Simulation summary

interstitial O in amorphous In-Ga oxide (In:Ga = 2:1), at a site where it rests at charge 0 as a peroxide ion, with O bonded to In at 2.12 Å, In at 2.19 Å, and O bonded to In at 2.22 Å, In at 2.25 Å, In at 2.35 Å
functional: HSE06 (relaxed in HSE06)
remark: a learned potential made the glass; not checked against measurements, and a related check on crystals missed; one site in one model
(0/-1) thermodynamic transition level below the conduction band edge: 0.09 eV
(-1/-2) thermodynamic transition level below the conduction band edge: 1.48 eV
(0/-2) thermodynamic transition level above the valence band edge: 1.80 eV
(0/-1) thermodynamic transition level above the valence band edge: 2.49 eV
(-1/-2) thermodynamic transition level above the valence band edge: 1.10 eV

gas-phase dissociation SiEt → Si + C2H5
functional: B2GP-PLYP-D3(BJ)//ωB97X-D3(BJ)
remark: not checked against measurements
bond strength (BDE, 0 K): 2.73 eV